DFT results

aqueous [TeO(C2O4)(OH)4]²⁻, octahedral, singlet, ligand bound by 1 carboxyl O; ligand, in any protonation state: oxalate by B3LYP-D4/C-PCM with 12 explicit outer waters -> mean length of the Te–O bonds to the ligand's carboxyl donors 2.153 angstrom, mean distance from tellurium to its oxo oxygen atoms 1.883 angstrom, average Te–O(hydroxide) bond length 1.968 angstrom, count of donated hydrogen bonds to outer-sphere water 3, number of solute–outer water hydrogen bonds with the solute as acceptor 11